Computed values

At the r2SCAN+rVV10 with HSE06 band edges level, the In (110)/BaSb2O6 (10-12) interface (remark: this method failed a lab check: a barrier's change between two metals on one substrate) shows an electron barrier of 0.88 eV and a hole barrier of 3.99 eV.
At the r2SCAN+rVV10 level, P63/mmc NiSb(10-10) on P4/nmm NaMgAs(001) (remark: this method failed a lab check: work of separation) shows a work of separation of 0.53 J/m².